Calculated properties

1. In3SeCl7 in P3m1, no. 156: r2SCAN+rVV10 formation energy -1.32 eV/atom
2. CdSnBi2 in I-42d, no. 122: r2SCAN+rVV10 nearest neighbours (Cd–Bi) 2.88 Å, nearest neighbours (Sn–Bi) 2.92 Å